Simulation summary

HSE predicts that trigonal YGdAsI2 [P3m1, trigonal] has a computed VBM–CBM gap of 0.00 eV.